RPBE//r2SCAN+rVV10 run on MgCl2(10-14), reaction Mg* + 2 Cl* + 2 pyridine(g) → Mg vacancy + MgCl2(py)2(g) (py = pyridine) at a top Mg atom (originally bonded to 5 Cl), 1.56 nm² cell (remark: not checked against measurements) finished: ΔE_overall per atom removed = 0.05 eV
ωB97M-V//r2SCAN+rVV10 run on HfF4(100), reaction Hf* + 4 F* + 3 C2H6(g) → Hf vacancy + HfF(C2H5)3(g) + 3 HF(g) at a top Hf atom (originally bonded to 6 F), 1.52 nm² cell (remark: r2SCAN+rVV10 missed its lab check on which materials etch) finished: ΔE_overall per atom removed = 11.00 eV
rev-vdW-DF2//r2SCAN+rVV10 run on amorphous GaF3, reaction Ga* + 3 F* + 2 SiCl4(g) → Ga vacancy + GaFCl2(g) + 2 SiFCl3(g) at a top Ga atom (originally bonded to 5 F), 1.39 nm² cell (remark: r2SCAN+rVV10 missed its lab check on which materials etch; one site of one small amorphous model) finished: ΔE_overall per atom removed = 0.73 eV
rev-vdW-DF2//r2SCAN+rVV10 run on β-ZrF4(-111), reaction Zr* + 4 F* + 2 Al(CH3)3(g) → Zr vacancy + ZrF2(CH3)2(g) + 2 AlF(CH3)2(g) at a top Zr atom (originally bonded to 6 F), 1.80 nm² cell (remark: r2SCAN+rVV10 missed its lab check on which materials etch) finished: ΔE_overall per atom removed = 2.59 eV